Calculated properties

AlY4Zn3 [No. 47] by MS1 → density of states within about 0.4 eV of the Fermi level 0.715 states/eV per atom
MnGa5 [I4/mcm] by hybrid DFT (HSE06) → density of states within about 0.4 eV of the Fermi level 0.357 states/eV per atom, spin polarisation near the Fermi level -39.32 %, largest spin moment on one atom 3.436 μB
Ti2GaN [P63/mmc], In substituting for Ti, 25% In by rev-vdW-DF2 → density of states within about 0.4 eV of the Fermi level 0.418 states/eV per atom
MnTaV [No. 74], neutral antisite vanadium on the tantalum sublattice, 36-atom host supercell by r2SCAN+rVV10 (remark: doubtful: the cells may be in different spin or electronic states, so their differences needn't come from the stated change) → density of states within about 0.4 eV of the Fermi level 0.725 states/eV per atom
Ni3Zn2Zr [No. 164] by hybrid DFT (HSE06) → density of states within about 0.4 eV of the Fermi level 0.487 states/eV per atom
AgAuPdSc [No. 119], neutral hydrogen interstitial defect, 32-atom host supercell by GAM → density of states within about 0.4 eV of the Fermi level 0.408 states/eV per atom
CaGe2PdRu [No. 119], copper dopant on a palladium site, substitution level 1/5 by HISS → density of states within about 0.4 eV of the Fermi level 0.265 states/eV per atom
Ag8Sc [No. 139], neutral silver monovacancy (next to 11 Ag and 1 Sc), 27-atom host supercell by DFT-PBEsol → density of states within about 0.4 eV of the Fermi level 0.477 states/eV per atom
Pd3Ti2 [No. 12], cadmium dopant on a titanium site, substitution level 1/12 by DFT-PBEsol → density of states within about 0.4 eV of the Fermi level 0.816 states/eV per atom
HfPt6Al [P4/mmm] by LDA (VWN) → density of states within about 0.4 eV of the Fermi level 0.478 states/eV per atom
A15 SnTa3 by r2SCAN+rVV10 → density of states within about 0.4 eV of the Fermi level 0.940 states/eV per atom
Zr5Ru [P4/mmm] by r2SCAN+SOC → density of states within about 0.4 eV of the Fermi level 1.063 states/eV per atom
Cu2Fe4Hf3Zr [No. 1] by DFT-PBEsol → density of states within about 0.4 eV of the Fermi level 1.073 states/eV per atom, energy of mixing from Zr2Fe2Cu and Hf2Fe2Cu in the C2/c structure 0.389 meV/atom
Al2N3Ti5 [No. 166], neutral antisite aluminum on the nitrogen sublattice (site 1 of 2), 40-atom host supercell by OFR2 → density of states within about 0.4 eV of the Fermi level 0.455 states/eV per atom
NiPd2Sc3Sn3 [No. 157], indium dopant on a tin site, substitution level 1/9 by OFR2 → density of states within about 0.4 eV of the Fermi level 0.362 states/eV per atom
Al3BaCu2 [No. 63], neutral copper monovacancy, 24-atom host supercell by DFT (r2SCAN) → density of states within about 0.4 eV of the Fermi level 0.309 states/eV per atom
Sr3Mg3Sn2O [P1] by MS-PBEl → density of states within about 0.4 eV of the Fermi level 0.256 states/eV per atom
δ-AuSn [No. 194], silver dopant on a gold site, 4.17% Ag doping by hybrid DFT (HSE06) (remark: doubtful) → density of states within about 0.4 eV of the Fermi level 0.374 states/eV per atom
Zr3Ti5N8 [R-3m], C substituting for N (site 3 of 4), 4.17% C by DFT (LDA) → density of states within about 0.4 eV of the Fermi level 0.376 states/eV per atom
Nb2Se2Te4W [No. 156] by r2SCAN+rVV10 → density of states within about 0.4 eV of the Fermi level 0.586 states/eV per atom
As3PPt2Rb8 [No. 8] by WC → density of states within about 0.4 eV of the Fermi level 0.699 states/eV per atom
Mg2RuPt9 [P4/mmm], Pd substituting for Ru, 1 in 4 by HSE12s → density of states within about 0.4 eV of the Fermi level 0.647 states/eV per atom
Ga3PdSc4 [No. 25], neutral scandium monovacancy (next to 3 Ga and 4 Pd), 32-atom host supercell by DFT (LDA) → density of states within about 0.4 eV of the Fermi level 0.820 states/eV per atom
CrRu2Co [P4/mmm], neutral Cr vacancy, 32-atom cell by DFT (r2SCAN) (remark: doubtful) → density of states within about 0.4 eV of the Fermi level 1.003 states/eV per atom, spin polarisation near the Fermi level 0.73 %, net spin moment of the cell 1.283 μB, largest spin moment on one atom 2.707 μB